Hf3NiSi3 (C2/m), Zn substituting for Ni, 1 in 6 by DFT-PBEsol (remark: doubtful: the average over energy may be far from the value at the Fermi level itself, and can even change the other way) → D(E) averaged from about 0.4 eV below to about 0.4 eV above EF 0.415 states/eV per atom
Ba2UMnS6 (Fm-3m, #225) by DFT-r2SCAN → atomic volume 25.0 A^3/atom
Zr3IrRh2Zn3 (P-62m) by DFT-PBEsol → atomic volume 16.3 A^3/atom
V4Co3Os (Im-3m, #229) by DFT-PBEsol → magneto-crystalline anisotropy energy (MAE) per volume (positive values favour an easy axis) 0.000 MJ/m³, orbital moment m_orb of the most strongly magnetic element 0.045 μB, enthalpy of mixing ΔH_mix from the Pm-3m end members VCo and VOs -19.11 meV atom⁻¹, Poisson's ratio (Voigt–Reuss–Hill average) 0.348, polycrystalline longitudinal sound velocity 6.078 km s⁻¹, transverse acoustic velocity vT in polycrystalline form 2.938 km s⁻¹